Within DFT-r2SCAN, ZrTiRu4Ge2 in P4/mmm (temperature: 300) is found to have a lattice thermal conductivity in its best direction at 300 K by the Boltzmann equation in r2SCAN of 17.50 W/(m K), a mean lattice thermal conductivity with one isotope of each element at 300 K by the Boltzmann equation in r2SCAN of 20.85 W/(m K), a share of the heat-carrying phonons' scattering that is by four-phonon collisions at 300 K by the Boltzmann equation in r2SCAN of 9.0 %, a free path beyond which half of the heat is carried at 300 K by the Boltzmann equation in r2SCAN of 26.5 nm, a lattice thermal conductivity along a at 300 K by the Boltzmann equation in r2SCAN of 17.50 W/(m K) and a lattice thermal conductivity along b at 300 K by the Boltzmann equation in r2SCAN of 17.50 W/(m K).

Within DFT-r2SCAN, 4H-AlN (temperature: 300) is found to have a lattice thermal conductivity in its best direction at 300 K by the Boltzmann equation in r2SCAN of 256.86 W/(m K), a mean lattice thermal conductivity with one isotope of each element at 300 K by the Boltzmann equation in r2SCAN of 240.64 W/(m K), a share of the heat-carrying phonons' scattering that is by four-phonon collisions at 300 K by the Boltzmann equation in r2SCAN of 2.0 %, a free path beyond which half of the heat is carried at 300 K by the Boltzmann equation in r2SCAN of 183.0 nm, a lattice thermal conductivity along a at 300 K by the Boltzmann equation in r2SCAN of 256.86 W/(m K) and a lattice thermal conductivity along b at 300 K by the Boltzmann equation in r2SCAN of 256.86 W/(m K). Experiment gives AlN (wurtzite, P63mc) a thermal conductivity of 2.5 W/(cm K) (single crystal, 300 K).

Within DFT-r2SCAN, HgZnTe₂ in I4̄2d, no. 122 (temperature: 300) is found to have a lattice thermal conductivity in its best direction at 300 K by the Boltzmann equation in r2SCAN of 1.12 W/(m K), a mean lattice thermal conductivity with one isotope of each element at 300 K by the Boltzmann equation in r2SCAN of 1.10 W/(m K), a share of the heat-carrying phonons' scattering that is by four-phonon collisions at 300 K by the Boltzmann equation in r2SCAN of 30.0 %, a free path beyond which half of the heat is carried at 300 K by the Boltzmann equation in r2SCAN of 50.5 nm, a lattice thermal conductivity along a at 300 K by the Boltzmann equation in r2SCAN of 1.08 W/(m K) and a lattice thermal conductivity along b at 300 K by the Boltzmann equation in r2SCAN of 1.08 W/(m K).

GaAl3O6 in P-1 was studied in DFT-r2SCAN, where its lattice thermal conductivity in its best direction at 300 K by the Boltzmann equation in r2SCAN equals 24.51 W/(m K).

Within r²SCAN+rVV10, Rb₈In₂₇Sb₁₉ in R3, no. 146 (temperature: 300) is found to have a lattice thermal conductivity in its best direction at 300 K by the Boltzmann equation in r2SCAN of 0.43 W/(m K), a mean lattice thermal conductivity with one isotope of each element at 300 K by the Boltzmann equation in r2SCAN of 0.42 W/(m K), a share of the heat-carrying phonons' scattering that is by four-phonon collisions at 300 K by the Boltzmann equation in r2SCAN of 15.0 %, a free path beyond which half of the heat is carried at 300 K by the Boltzmann equation in r2SCAN of 19.2 nm, a lattice thermal conductivity along a at 300 K by the Boltzmann equation in r2SCAN of 0.42 W/(m K) and a lattice thermal conductivity along b at 300 K by the Boltzmann equation in r2SCAN of 0.42 W/(m K).

Cu₂ZnSiTeS₃ in Cm, no. 8 was studied in DFT-r2SCAN, where its lattice thermal conductivity in its best direction at 300 K by the Boltzmann equation in r2SCAN equals 6.50 W/(m K).

Mg₆Cd₂SeS₇ in P3m1, no. 156 (temperature: 300) was studied in DFT-r2SCAN, where its lattice thermal conductivity in its best direction at 300 K by the Boltzmann equation in r2SCAN equals 14.29 W/(m K), its mean lattice thermal conductivity with one isotope of each element at 300 K by the Boltzmann equation in r2SCAN equals 10.87 W/(m K), its share of the heat-carrying phonons' scattering that is by four-phonon collisions at 300 K by the Boltzmann equation in r2SCAN equals 15.3 %, its free path beyond which half of the heat is carried at 300 K by the Boltzmann equation in r2SCAN equals 35.1 nm, its lattice thermal conductivity along a at 300 K by the Boltzmann equation in r2SCAN equals 14.29 W/(m K) and its lattice thermal conductivity along b at 300 K by the Boltzmann equation in r2SCAN equals 14.29 W/(m K).

Within DFT-r2SCAN, CoAl(BO3)2 in P2/c (temperature: 300, grain: 20) is found to have a lattice thermal conductivity in its best direction at 300 K by the Boltzmann equation in r2SCAN of 46.58 W/(m K), a mean lattice thermal conductivity with one isotope of each element at 300 K by the Boltzmann equation in r2SCAN of 43.34 W/(m K), a share of the heat-carrying phonons' scattering that is by four-phonon collisions at 300 K by the Boltzmann equation in r2SCAN of 1.9 %, a free path beyond which half of the heat is carried at 300 K by the Boltzmann equation in r2SCAN of 74.7 nm, a lattice thermal conductivity along a at 300 K by the Boltzmann equation in r2SCAN of 40.37 W/(m K) and a lattice thermal conductivity along b at 300 K by the Boltzmann equation in r2SCAN of 43.27 W/(m K).

Within r²SCAN+rVV10, Pd3P4S2 in Pbca (temperature: 300) is found to have a lattice thermal conductivity in its best direction at 300 K by the Boltzmann equation in r2SCAN of 30.36 W/(m K), a mean lattice thermal conductivity with one isotope of each element at 300 K by the Boltzmann equation in r2SCAN of 22.17 W/(m K), a share of the heat-carrying phonons' scattering that is by four-phonon collisions at 300 K by the Boltzmann equation in r2SCAN of 5.8 %, a free path beyond which half of the heat is carried at 300 K by the Boltzmann equation in r2SCAN of 130.2 nm, a lattice thermal conductivity along a at 300 K by the Boltzmann equation in r2SCAN of 3.94 W/(m K) and a lattice thermal conductivity along b at 300 K by the Boltzmann equation in r2SCAN of 28.97 W/(m K).

Within DFT-r2SCAN, AuAlO₂ in R3̄m, no. 166 (temperature: 300) is found to have a lattice thermal conductivity in its best direction at 300 K by the Boltzmann equation in r2SCAN of 40.54 W/(m K), a mean lattice thermal conductivity with one isotope of each element at 300 K by the Boltzmann equation in r2SCAN of 38.79 W/(m K), a share of the heat-carrying phonons' scattering that is by four-phonon collisions at 300 K by the Boltzmann equation in r2SCAN of 12.1 %, a free path beyond which half of the heat is carried at 300 K by the Boltzmann equation in r2SCAN of 47.5 nm, a lattice thermal conductivity along a at 300 K by the Boltzmann equation in r2SCAN of 40.54 W/(m K) and a lattice thermal conductivity along b at 300 K by the Boltzmann equation in r2SCAN of 40.54 W/(m K).

Within DFT-r2SCAN, ZnBe₄Te₅ in I4̄, no. 82 (temperature: 300, grain: 20) is found to have a lattice thermal conductivity in its best direction at 300 K by the Boltzmann equation in r2SCAN of 22.79 W/(m K), a mean lattice thermal conductivity with one isotope of each element at 300 K by the Boltzmann equation in r2SCAN of 25.93 W/(m K), a share of the heat-carrying phonons' scattering that is by four-phonon collisions at 300 K by the Boltzmann equation in r2SCAN of 6.3 %, a free path beyond which half of the heat is carried at 300 K by the Boltzmann equation in r2SCAN of 175.4 nm, a lattice thermal conductivity along a at 300 K by the Boltzmann equation in r2SCAN of 22.79 W/(m K) and a lattice thermal conductivity along b at 300 K by the Boltzmann equation in r2SCAN of 22.79 W/(m K).

K₂CdZn₂GeTe₆ in C2/c, no. 15 (temperature: 300) was studied in DFT-r2SCAN, where its lattice thermal conductivity in its best direction at 300 K by the Boltzmann equation in r2SCAN equals 0.33 W/(m K), its mean lattice thermal conductivity with one isotope of each element at 300 K by the Boltzmann equation in r2SCAN equals 0.28 W/(m K), its share of the heat-carrying phonons' scattering that is by four-phonon collisions at 300 K by the Boltzmann equation in r2SCAN equals 21.5 %, its free path beyond which half of the heat is carried at 300 K by the Boltzmann equation in r2SCAN equals 4.9 nm, its lattice thermal conductivity along a at 300 K by the Boltzmann equation in r2SCAN equals 0.33 W/(m K) and its lattice thermal conductivity along b at 300 K by the Boltzmann equation in r2SCAN equals 0.32 W/(m K).